With LDA+SOC, we obtain for Hf4Cu4Ge2Si2BiSb3 (Fmm2) (remark: doubtful: it includes the strain energy of another functional's geometry) a formation energy referenced to the P-4m2 phases of Hf2Cu2GeSiSb2 and Hf2Cu2GeSiBi2 of 2.009 meV per atom.